Simulation summary

With HSE06 on r²SCAN geometries, we obtain for cubic BN (F-43m) with Sn on 3.12% of the B sites (2.7×10²¹ cm⁻³) (periodic array of neutral dopants, at the undoped r2SCAN lattice, no spin-orbit coupling) (remark: not checked against measurements) a number of free electrons per dopant of 1 and a calculated band gap of the undoped host of 5.785 eV. With TASK on r²SCAN geometries, we obtain for Se-doped GaAlAs2 (P-4m2, 1.4×10²¹ cm⁻³, 6.25% of As sites substituted) (ordered alloy, neutral dopants in a periodic supercell, undoped r2SCAN lattice parameters, without SOC) (remark: not checked against measurements) a number of free electrons per dopant of 1. With LAK on r²SCAN geometries, we obtain for MgZnO2 (Pmc21) with Al on 12.5% of the Zn sites (2.6×10²¹ cm⁻³) (ordered alloy, periodic array of neutral dopants, at the undoped r2SCAN lattice, no spin-orbit coupling) (remark: not checked against measurements) a number of free electrons per dopant of 1. With DFT (r2SCAN), we obtain for R3m InGaZnO4 with Zr substituted for 4% of the Zn atoms (4.9×10²⁰ cm⁻³) (non-SOC calculation, crystal with distinct Ga and Zn layers, ordered array of charge-neutral dopants, undoped lattice constants from r2SCAN) (remark: not checked against measurements) a number of free electrons per dopant of 2. With HSE06 on r²SCAN geometries, we obtain for S-doped InAlP2 (P4̅m2), 6.25% S_P, 1.4×10²¹ cm⁻³ (ordered alloy, neutral dopants in a periodic supercell, undoped r2SCAN lattice parameters, without SOC) (remark: not checked against measurements) a number of free electrons per dopant of 1 and a calculated band gap of the undoped host of 2.266 eV. Calculations on GaAlAs2 (P-4m2) with a substitutional Si concentration of 3.4×10²⁰/cm³ (3.12% of Al lattice sites) (ordered alloy, neutral dopants in a periodic supercell, undoped r2SCAN lattice parameters, without SOC) with DFT (r2SCAN) (remark: not checked against measurements) yield a number of free electrons per dopant of 1. Calculations on HfS2, P-3m1 phase, with 5.56% of S replaced by Cl (1.7 × 10^21 cm^-3) (bulk layered structure, periodically repeated neutral impurities, r2SCAN+rVV10 lattice of the pure host, spin-orbit coupling not included) with TASK on r²SCAN+rVV10 geometries (remark: not checked against measurements) yield a number of free electrons per dopant of 1. With HSE06 on r²SCAN geometries, we obtain for α-Ga2O3 (R-3c) doped with Cl on 2.08% of the O sites (1.3×10²¹ cm⁻³) (periodic charge-neutral doping, pristine r2SCAN lattice constants, SOC not included) (remark: not checked against measurements) a number of free electrons per dopant of 1 and a calculated band gap of the undoped host of 4.616 eV. With TASK on r²SCAN geometries, we obtain for R3m-phase InGaZnO4 doped on the O site at Br/(Br + O) = 2.78 at.% (1.4×10²¹ Br atoms/cm³) (Ga and Zn in different layers, q = 0 dopant with periodic images, nearest neighbors 1 Ga and 3 Zn, r2SCAN lattice of the undoped host, site point group m, no SOC) (remark: not checked against measurements) a number of free electrons per dopant of 1. With HSE06 on r²SCAN geometries, we obtain for GaP (F-43m) with 6.25% of the Ga atoms replaced by Si (1.5×10²¹ cm⁻³) (periodic charge-neutral doping, pristine r2SCAN lattice constants, SOC not included) (remark: not checked against measurements) a number of free electrons per dopant of 1 and a calculated band gap of the undoped host of 2.263 eV. With DFT (r2SCAN), we obtain for Si-doped MgZnO2 (Pmc2₁) with 3.12% of the Zn sites replaced by Si (6.6×10²⁰ cm⁻³) (ordered alloy, neutral dopants in a periodic supercell, undoped r2SCAN lattice parameters, without SOC) (remark: not checked against measurements) a number of free electrons per dopant of 2. Calculations on BP (F-43m) with 3.12% of the B atoms replaced by C (1.3×10²¹ cm⁻³) (periodic charge-neutral doping, pristine r2SCAN lattice constants, SOC not included) with TASK on r²SCAN geometries (remark: not checked against measurements) yield a number of free electrons per dopant of 1.